First-principles data

formula; symmetry; method; result
Mg2Ir5B2As; P4/mbm; r2SCAN; electronic density of states N(EF) with SO coupling 0.26 per eV per atom
niobium(III) iodide; C2/m; r2SCAN+rVV10; volume per atom 36.4 Å3/atom
Ba2Sn4Bi5; C2/m; r2SCAN+rVV10; "N_5d(EF) of Ba in states/(eV·Ba atom) 0.32; N_5s(EF) of Sn in states/(eV·Sn atom) 0.053; N_5p(EF) of Sn in states/(eV·Sn atom) 0.46; N_6s(EF) of Bi in states/(eV·Bi atom) 0.045; N_6p(EF) of Bi in states/(eV·Bi atom) 0.44"
Sc2Hf2Sn2N; I4/mmm; r2SCAN; "minimum Hf–N interatomic distance 2.18 Å; minimum Sc–N interatomic distance 2.35 Å; minimum Sc–Sn interatomic distance 3.00 Å"
ZrFe3Si2; C2/m; r2SCAN; heat of formation -0.46 eV per atom
CaRu2O6; P-31m; r2SCAN; "minimum Ru–O interatomic distance 1.94 Å; minimum Ca–O interatomic distance 2.38 Å"
PuMg2H7; P4_12_12; HSE06; calculated Eg^dir 2.25 eV
Sc8AsP3Te4; R-3m; r2SCAN; "G 55.6 GPa; E-modulus 136 GPa; Poisson coefficient 0.22; crystal density 4.86 g/cm³; bulk modulus (K) 82.1 GPa; universal anisotropic index 0.36"
LiNdGe; P-62m; r2SCAN; electronic density of states at the Fermi level N(EF) 0.025 per eV per atom
Sr2PdCu4Si3; P-4m2; r2SCAN; "EFG tensor eigenvalue Vzz for Sr -1.04 ×10²¹ V/m²; ηQ(Sr) 0.65; magnitude of CQ(Sr) 7.70 MHz; Sr NQR frequency ν_NQR (highest line) 1.24 MHz; EFG tensor eigenvalue Vzz for Pd 5.87 ×10²¹ V/m²; ηQ(Pd) 0.00"
RhPt6Sb; P4/mmm; r2SCAN; size of the spin moment per rhodium atom with spin-orbit interaction included 0.92 Bohr magnetons
NaTl2CuTe2; Ibam; r2SCAN+rVV10; "EFG tensor eigenvalue Vzz for Cu -0.086 ×10²¹ V/m²; ηQ(Cu) 0.37; magnitude of CQ(Cu) 0.459 MHz; Cu NQR frequency ν_NQR (highest line) 0.235 MHz; EFG tensor eigenvalue Vzz for Te -8.32 ×10²¹ V/m²; ηQ(Te) 0.39"